Formula	Space group	System	Method	Lattice parameter a [Å]	Lattice constant b [Å]	Unit-cell parameter c [Å]	Crystal density [g cm⁻³]	Mean NN distance [Å]	Shortest bond length from Ag to its first coordination sphere [Å]
orthorhombic Ag₆CdLi₅Sn₄	Fmm2	[001] axis strained uniaxially by -1%	PBE	9.523	12.20	10.38	6.992	2.909	2.885